DFT results

hexagonal LiGdTl [P6₃/mmc] was studied in PBE, where its average volume per atom equals 24.7 Å³ per atom.

Within r2SCAN, tetragonal NiIr₅Si₂ [I422] is found to have an average volume per atom of 13.4 Å³ per atom.

Within r2SCAN, LiCaN [P63/mmc] is found to have an average volume per atom of 12.2 Å³ per atom.

tetragonal Rb₂LaClF₄ [P4/mmm] was studied in r2SCAN, where its average volume per atom equals 21.5 Å³ per atom.

rhombohedral Ba₄CaO₅ [R3̄m] was studied in r²SCAN+rVV10, where its average volume per atom equals 19.4 Å³ per atom.

orthorhombic Y₄Au₅Sb₃ [Amm2] was studied in PBE, where its average volume per atom equals 25.6 Å³ per atom.

Ru2HfSi [Fm-3m] was studied in r2SCAN, where its average volume per atom equals 14.5 Å³ per atom.

Within PBE, Sr3TaCuAs4 [C2] is found to have an average volume per atom of 27.5 Å³ per atom.

monoclinic Sn₂SbSe₂I₃ [C2/m] was studied in r²SCAN+rVV10, where its average volume per atom equals 33.7 Å³ per atom.

Within r²SCAN+rVV10, hexagonal Ba₃FeTe₅ [P6̄2m] is found to have an average volume per atom of 33.1 Å³ per atom.

monoclinic TlNbO₄ [C2/c] was studied in r²SCAN+rVV10, where its average volume per atom equals 12.2 Å³ per atom.

rhombohedral Tl₆MgO₄ [R3] was studied in r²SCAN+rVV10, where its average volume per atom equals 21.0 Å³ per atom.

rhombohedral La₂Co₃Zn₁₄ [R3̄m] was studied in r2SCAN, where its average volume per atom equals 15.7 Å³ per atom.

Within PBE, orthorhombic Na₂BeH₄ [Fddd] is found to have an average volume per atom of 11.4 Å³ per atom.

Within r2SCAN, ScCoH4 [Cmcm] (no spin) is found to have an average volume per atom of 7.0 Å³ per atom.

Within r2SCAN, TaNi2B2 [I4/mmm] is found to have an average volume per atom of 9.6 Å³ per atom.